Computed values

Within GGA-PBEsol, the (11-20) surface of CSi3 in P3m1 (8.4 Å film) is found to have a ⟨dNN⟩ of 1.991 Å, a film thickness t from the outermost nuclear positions of 8.043 Å and a smallest interatomic separation of 1.820 Å.
A sheet of 3R-WS2 in R3m (1 layer) was studied in PBE+D3(BJ), where its ⟨dNN⟩ equals 2.411 Å, its thickness between the outermost atoms equals 3.152 Å and its cell parameter a equals 3.159 Å.
Within r2SCAN+D3(BJ), a sheet of LaOI in P4/nmm (1 layer) is found to have a ⟨dNN⟩ of 2.756 Å, a thickness between the outermost atoms of 6.188 Å and a cell parameter a of 4.139 Å.
Within GGA-PBE, a (010) slab of orthorhombic LaTaO₄ (thickness t = 15.0 Å) is found to have a ⟨dNN⟩ of 2.035 Å, a film thickness t from the outermost nuclear positions of 13.20 Å and a smallest interatomic separation of 1.881 Å.
A (100) slab of tungsten molybdenum nitride (WMoN₂) in Imm2 (thickness t = 5.7 Å) was studied in GGA-PBEsol, where its ⟨dNN⟩ equals 2.074 Å, its film thickness t from the outermost nuclear positions equals 4.109 Å and its smallest interatomic separation equals 2.037 Å.
The (010) surface of NbTiGe2 in Cmmm (9.5 Å film) was studied in GGA-PBE, where its ⟨dNN⟩ equals 2.633 Å, its film thickness t from the outermost nuclear positions equals 7.159 Å and its smallest interatomic separation equals 2.616 Å.
Within GGA-PBEsol, a (001) slab of W₃GeSi₅ in C2 (thickness t = 6.6 Å) is found to have a ⟨dNN⟩ of 2.521 Å, a film thickness t from the outermost nuclear positions of 4.688 Å and a smallest interatomic separation of 2.449 Å.
A (100) slab of SnGeO₄ in Pmn2₁ (thickness t = 6.1 Å) was studied in GGA-PBEsol, where its ⟨dNN⟩ equals 1.848 Å, its film thickness t from the outermost nuclear positions equals 6.017 Å and its smallest interatomic separation equals 1.759 Å.
Within GGA-PBEsol, a (001) slab of titanium chromium nitride (Ti₂CrN₃) in Immm (thickness t = 8.8 Å) is found to have a ⟨dNN⟩ of 2.013 Å, a film thickness t from the outermost nuclear positions of 7.302 Å and a smallest interatomic separation of 1.966 Å.
A 2D slab of 2H-GaS (3-layer) was studied in PBE+D3(BJ), where its ⟨dNN⟩ equals 2.341 Å, its thickness between the outermost atoms equals 20.05 Å and its average layer-to-layer distance equals 7.705 Å.
Within GGA-PBE, a (110) slab of ZrSi2-type HfSi₂ (thickness t = 14.3 Å) is found to have a ⟨dNN⟩ of 2.538 Å, a film thickness t from the outermost nuclear positions of 13.02 Å and a smallest interatomic separation of 2.397 Å.
Within r²SCAN, NaLaHfSnO₆ in I4̄ (remark: doubtful) is found to have a ⟨dNN⟩ of 2.147 Å and a unit cell dimension c of 8.183 Å.
A (112̄0) slab of PbAs₂O₆ in P3̄1m (thickness t = 5.0 Å) was studied in GGA-PBE, where its ⟨dNN⟩ equals 1.829 Å, its film thickness t from the outermost nuclear positions equals 3.975 Å and its smallest interatomic separation equals 1.689 Å.
A (100) slab of Nb-V compound NbV in Cmmm (thickness t = 8.0 Å) was studied in GGA-PBE, where its ⟨dNN⟩ equals 2.578 Å, its film thickness t from the outermost nuclear positions equals 6.226 Å and its smallest interatomic separation equals 2.488 Å.
The (001) surface of MnP-type CrP in Pnma (5.9 Å film) was studied in GGA-PBEsol (remark: doubtful), where its ⟨dNN⟩ equals 2.269 Å, its film thickness t from the outermost nuclear positions equals 4.992 Å and its smallest interatomic separation equals 2.257 Å.
Within GGA-PBEsol, a (001) slab of Li in Fm3̄m (thickness t = 6.5 Å) is found to have a ⟨dNN⟩ of 3.059 Å, a film thickness t from the outermost nuclear positions of 4.319 Å and a smallest interatomic separation of 3.059 Å.